Simulation summary

HSE06 gives a near-interface Si dangling bond backed by three Si, SiO2 on Si(001), model 3 (0.8 Å into the Si from interface 2, total charge 0, reaction: Si• + H2 → Si-H + H) (remark: one path at one site in one model; this method missed its lab check) a forward barrier of 1.09 eV.

rev-vdW-DF2 predicts that MoHCp adsorbed on Si-terminated tetragonal MoSi2(112) has a net Bader charge on the adsorbate of 0.07 e, a work function change on adsorption (one adsorbate per 1.24 nm²) of -0.71 eV and a highest harmonic wavenumber of the adsorbate of 3148 cm-1.

HSE06-D3(BJ)//r2SCAN+rVV10 gives the etch step (*Ge)(*Si)(*SiF)SiF + F2(g) → (*Ge)(*Si)SiF2 + *SiF2 (F2 breaking the Si-Si dimer bond; Ge in place of one of the site's Si neighbours) on Si(100)-(2×1), with one F on each dimer atom (1.18 nm² cell) (remark: not checked against measurements) a reaction energy (from the separated reactants to the product) of -8.25 eV.

rev-vdW-DF2 gives *N(CH3)3 + *O → *CH3N(CH2)CH3 + *OH on Ru(0001) (remark: this method missed its lab check) an activation barrier from the separately adsorbed reactants of 1.54 eV.

rev-vdW-DF2 predicts that the band of the scissor of NH2 bonded to Si (4 modes per cell) at the reacting site after the step N-H* + HfCl4 → N-HfCl3* + HCl on α-cristobalite SiO2(101) with a surface NH2 density of 4.9 nm⁻² (in-plane cell area of 1.6 nm²) (remark: not checked against measurements; one of several forms of this termination; the product may have lower forms) has an infrared intensity (per cell, field normal to the surface) of 94 km/mol.

HSE06 predicts that an O vacancy near the interface of SiO2 on 4H-SiC, polar (0001)/(000-1) faces (depth 4.0 Å from interface 1 into amorphous SiO2, 4H-SiC Si face (0001), site bonded to 2 Si) (remark: one site in one model; one charge is only metastable; this method missed its lab check) has a transition level above valence band of 4H-SiC (+1/0) of -0.23 eV, a transition level below conduction band of 4H-SiC (+1/0) of 3.37 eV, a transition level above valence band of amorphous SiO2 (+1/0) of 2.10 eV and a transition level below conduction band of amorphous SiO2 (+1/0) of 5.38 eV.

r2SCAN+rVV10 gives TiO2 (anatase, 12 f.u.) with 1 of the Ti sites occupied by Sr and 1 of the O sites vacant (most stable arrangement identified, P1 cell fully relaxed at 0 GPa) (remark: not checked against measurements; the anatase cell is partly reconstructed) an effective coordination number of Sr of 4.7, a largest displacement of Sr from its ideal site of 0.49 Å and a largest displacement of O from its ideal site of 1.07 Å.

r²SCAN gives a Ga atom (bonded to 4 O at 1.83 to 1.88 Å) in amorphous InGaZnO4 of low density (5.53 g/cm³) (defect-free, quenched sample 5) (remark: such values missed their lab check; a learned potential made the glass) a quadrupole coupling C_Q of ⁷¹Ga of 13.6 MHz and a field-gradient asymmetry η of 0.76.

r2SCAN+rVV10 on r2SCAN geometries gives nickel interstitial in hydrogenated silicon nitride glass (SiN:H), 20 at.% hydrogen (mean over the most stable site of each cell) (remark: not checked against measurements; the glass is a bond-switching model) a transition level above valence band (+1/0) of 1.69 eV.

LAK + Boltzmann transport with a constant relaxation time gives Sc5Pd4Si6 (space group Immm, no. 71) (r2SCAN-relaxed structure, a < b < c) (remark: the same calculation in r2SCAN missed its lab check on Hall coefficients for a constant mean free path; so anisotropic that a polycrystal's value can lie far from the mean) an ordinary weak-field Hall coefficient at 295 K (negative if electron-like) (field along a) of -9.99 ×10⁻¹⁰ m³/C, an ordinary weak-field Hall coefficient at 295 K (negative if electron-like) (field along b) of 14.0 ×10⁻¹⁰ m³/C, an ordinary weak-field Hall coefficient at 295 K (negative if electron-like) (field along c) of 17.5 ×10⁻¹⁰ m³/C and an ordinary weak-field Hall coefficient at 295 K (negative if electron-like) (averaged over directions) of 7.17 ×10⁻¹⁰ m³/C.

transition-state theory on rev-vdW-DF2//r2SCAN+rVV10 predicts that the reaction MoCl5 → MoCl4* + Cl* at a full inhibitor layer of hexanethiol (bound by HexSH → C6H13S* + ½ H2; 6.1 per nm²) on W(110) (clean surface) (in-plane cell area 1.48 nm², pressure of the gas 10 Pa) (remark: not checked against measurements; each molecule is taken to wait as the bound ion; from a constrained structure, not a true saddle; the adsorbed precursor is ionized, so this holds only at about one per cell; the final products' energy is unknown; the inhibitors move aside, over an unknown barrier; the top may be a constrained point on the way into the layer; with estimated vibrations) has a log10 of the net rate per site in s⁻¹, ignoring competing reactions (250 °C) of -30.5, a log10 of the net rate per site in s⁻¹, ignoring competing reactions (400 °C) of -23.9 and a log10 of the net rate per site in s⁻¹, ignoring competing reactions (550 °C) of -19.7.

B2GP-PLYP-D3(BJ)//ωB97X-D3(BJ) predicts that the gas-phase ion-pair formation e⁻ + AgI → Ag⁺ + I⁻ + e⁻ (remark: not checked against measurements) has a thermochemical threshold energy at 0 K of 7.01 eV.

r2SCAN+rVV10 on rescaled rev-vdW-DF2 geometries gives Ag substituting for one Al atom at a depth of 2.3 Å in Al-terminated θ-CuAl2(001) (remark: the same calculation in rev-vdW-DF2 missed its lab check on pure metals) a substitution energy (Ag taken from solid Ag, Al returned to solid Al) of 0.57 eV and a segregation energy (from the like site 4.7 Å deep, negative if this site is favored) of 0.05 eV.

r2SCAN + a Boltzmann size-effect model gives W5Si3 (space group I4/mcm) ((110) top surface, current along [001], single crystal with fully diffuse surfaces) (remark: not checked against measurements; its bulk resistivity comes from a calculation that missed its lab check) a thin-film resistivity at 295 K (5 nm thick) of 69.3 μΩ cm, a thin-film resistivity at 295 K (10 nm thick) of 61.4 μΩ cm and a thin-film resistivity at 295 K (20 nm thick) of 57.6 μΩ cm.

RPBE predicts that InP (space group F-43m, no. 216) (under uniaxial compression along [110], all other stress components relaxed) has a true compressive stress (at 0.8% compressive strain) of 0.66 GPa, a true compressive stress (at 2% compressive strain) of 1.69 GPa, a true compressive stress (at 4% compressive strain) of 3.50 GPa, a true compressive stress (at 6% compressive strain) of 5.43 GPa, a true compressive stress (at 8% compressive strain) of 7.50 GPa and a true compressive stress (at 10% compressive strain) of 9.72 GPa.

PBEsol on HSE06 geometries gives B on Al's site next to a vacancy of Al in wurtzite AlN (space group P63mc) (charge 0, spin 3/2, about C1 symmetry, nucleus: N with 3 Al at 1.85 Å, 3.42 Å from the atom with the most spin) an isotropic ¹⁴N hyperfine coupling a of 7.30 MHz, an axial ¹⁴N hyperfine coupling b (A∥ = a + 2b) of 7.20 MHz, a quadrupole coupling eQVzz/h of ¹⁴N of 3.02 MHz and a net spin on the atom (in its Voronoi cell) of 0.488 electrons.

rev-vdW-DF2//r2SCAN+rVV10 gives SiHCl3 on clean Si0.5Ge0.5(100)-p(2×2) with buckled dimers (coverage 0.82 per nm², reacted: split into SiHCl2 (on Ge) and Cl (on Si), 1 Si-Cl bond opened) (remark: the same calculation in r2SCAN+rVV10 missed its lab check; one random arrangement of the alloy; other products may be lower) a reactive adsorption energy from the gas (negative if exothermic) of -1.85 eV.

r²SCAN gives vacancy-assisted molybdenum migration in RuTi (space group Pm-3m, no. 221) (substitutional on the Ru site, paired with V_Ru) (remark: not checked against measurements; an upper bound; activation energies built on it missed their lab check) a migration barrier (in all three dimensions) of 4.22 eV and a top of the highest hop in which the guest moves (above the lowest guest-vacancy pair) of 3.79 eV.

r2SCAN with HSE06 band edges + a polaron self-interaction correction gives Mg on Al's site in ScAl7N8 (space group Cm) (an ordered alloy, on the 2a site with 4 N neighbours at a mean 1.91 Å) (remark: this method missed its lab check on levels) a zero phonon line (electron capture at charge 0) of 4.24 eV, a relaxation energy (electron capture at charge 0) of 0.60 eV, a mean phonon energy (electron capture at charge 0) of 71 meV, a lower bound on the Huang Rhys factor (electron capture at charge 0) of 8.4, a classical barrier to nonradiative capture (electron capture at charge 0) of 5.47 eV and an emission width at 300 K (electron capture at charge 0) of 0.52 eV.

ωB97M-V//ωB97X-D3(BJ) predicts that the gas-phase dissociation Si(O)MeF⁻ → SiOF + CH3⁻ (remark: not checked against measurements) has a dissociation energy at 0 K of 4.45 eV.

rev-vdW-DF2 on r2SCAN+rVV10 geometries gives the reaction Nb-O + H2O → Nb-OH + H-O of one molecule with one Nb-O bond in Nb2O5 with an amorphous structure (a single typical 2.05 Å bond between the attacked Nb (bound to 7 O) and the leaving O (bound to 2 Nb, bond angle 110°)) (remark: barely checked against measurements; a learned potential made the glass; other bonds change too; probably about 0.2 eV too low, to judge by coupled cluster on molecules; the search is unsure in glasses with a metal; includes the molecule's move from another atom, where it may react more easily; the attacked bond doesn't fully break) an activation barrier (from the molecule's lowest state beside the bond) of 1.53 eV.

r2SCAN+rVV10 predicts that polar orthorhombic (Pca21) HfO2 with Sn on 25% of the cation sites (0 GPa, one Hf24Sn8O64 quasirandom supercell, spatially uniform +P to −P switching, tetragonal pathway) (remark: not checked against measurements; the tetragonal structure is distorted) has a switching barrier of 64.8 meV per formula unit, an energy of the reversed state relative to the start, with the dopants left in place of -0.7 meV per formula unit and a spontaneous polarization (half the charge switched along c) of 44.7 μC/cm².

transition-state theory on HSE06-D3(BJ)//r2SCAN+rVV10 gives the reaction Ru(tmm)(CO)3 → Ru(tmm)(CO)2* + CO (Ru(tmm)(CO)3 = tricarbonyl(trimethylenemethane)ruthenium) at a full inhibitor layer of butanoic acid (bound by nPrCOOH + NH2* → C4H7O2* + NH3; 4.3 per nm²), less one molecule per cell, on amorphous Si3N4 with 4.3 NH2 and 4.3 NH per 100 Å² of surface (in-plane cell area 1.16 nm², pressure of the gas 10 Pa) (remark: not checked against measurements; its edge-sharing tetrahedra may be unusually reactive; one patch of a glass that a learned potential made; the slab has a lower form; with estimated vibrations) a log10 of the rate constant of the reaction from the adsorbed state in s⁻¹ (250 °C) of -8.3.

r2SCAN-D4//ωB97X-D3(BJ) predicts that the gas-phase dissociation Ta(NtBu)(NEt2)2 → Ta(NtBu)(NEt2) + NEt2 (remark: not checked against measurements) has a bond dissociation energy at 0 K of 3.92 eV.